First-principles data

[HSE06] interstitial O near the interface of amorphous SiO2 on amorphous InGaZnO4, 0.4 Å into the amorphous InGaZnO4 from interface 2, bonded to 1 O + 1 Si at charge +1, bonded to 1 Si + 1 Zn at charge -2 (remark: one site in one model; the defect moves or rebonds away from this site): total spin magnetic moment (q = 0) = 0.00 Bohr magnetons, shortest bond length of the O atom, to Si, charge state 0 = 1.565 Å, atomic charge of O in the intrinsic atomic orbital basis, charge state 0 = -1.07 e
[HSE06] interstitial H near the SiO2/4H-SiC interfaces on both polar faces, 4.6 Å into the 4H-SiC from interface 1, the Si face, (0001), of 4H-SiC against SiO2, bonded to 1 C + 1 Si at charge +1, bonded to 3 Si at charge -1 (remark: one site in one model; its depth differs with its charge): total spin magnetic moment (q = -1) = 0.00 Bohr magnetons, shortest bond length of the H atom, to Si, charge state -1 = 1.72 Å, atomic charge of H in the intrinsic atomic orbital basis, charge state -1 = -0.31 e